Mg(IO3)2·4H2O (P21/c): theory against experiment

### Density
| source | value | notes |
|---|---|---|
| expt. | 3.3 g/cm³ | 286.65 K |
| r2SCAN+rVV10 | 3.39 g/cm³ | calculated |